First-principles data

Compound; Space group; System; Functional; Remark; Result
Cs3Bi; Fm-3m; -; r2SCAN + SOC; The undoped crystal's own electrons and holes change the coefficient by 10 μV/K or more up to 10¹⁸ per cm³ at 600 K and up to 10¹⁹ at 900 K, and the second set's often at heavier doping and lower temperature too. Those values, of which some even have their sign reversed, hang on the gap, and on giving electrons and holes the same relaxation time. r2SCAN usually makes a gap too narrow. HSE06 gives these bands a gap of 0.54 eV; "intrinsic Seebeck coefficient at 600 K -309 μV K⁻¹; intrinsic Seebeck coefficient at 900 K -236 μV K⁻¹"
TiW; Fd-3m; -; r2SCAN; -; "phonon cutoff frequency 276 1/cm; arithmetic mean of the phonon frequencies 168 1/cm; Debye temperature Θ_D based on the mean phonon frequency ⟨ω⟩ 323 K; largest frequency gap in the phonon band structure 16 1/cm; ZPVE 31.3 meV atom⁻¹; isochoric specific heat capacity (298 K) 0.203 J/g·K"
Li6TeO6; R-3; electrons; r2SCAN + SOC; -; "max. power factor/τ (T = 300 K) 3.2 ×10¹⁰ W/(m K² s); max. power factor/τ (T = 600 K) 8.7 ×10¹⁰ W/(m K² s); max. power factor/τ (T = 900 K) 16 ×10¹⁰ W/(m K² s)"
W6PCl17; C2, monoclinic; calculated at 300 K; r2SCAN+U+rVV10; -; "a-axis lattice thermal conductivity 0.75 W/(m K); κ_L along b 0.50 W/(m K); phonon thermal conductivity parallel to c 1.1 W/(m K)"
Cr3Ca3N5; P-1, triclinic; calculated at 300 K; r2SCAN; -; "lattice thermal conductivity 3.0 W/(m K); isotope-pure lattice thermal conductivity (LTC) 3.1 W/(m K); lattice thermal conductivity including grain-boundary scattering (100 nm grains) 2.3 W/(m K); phonon thermal diffusivity 1.2 mm²/s; constant-volume heat capacity 2.49 MJ/(m³ K); heat-capacity-weighted relative anharmonic linewidth (% of phonon frequency) 2.9"
NiPtS4; P2/m; -; r2SCAN+rVV10; may be too low, without LO-TO splitting; phonon cutoff frequency 374 1/cm
MnNaF4; P21/c, monoclinic; -; r2SCAN+U; -; "one-dimensional rms displacement of Na atoms at 0 K 0.067 Å; one-dimensional rms displacement of Mn atoms at 0 K 0.042 Å; one-dimensional rms displacement of F atoms at 0 K 0.067 Å"
BeZnS2; I-42d, tetragonal; -; r2SCAN; -; "ordinary refractive index 2.298; refractive index n_c (E ∥ c) 2.267"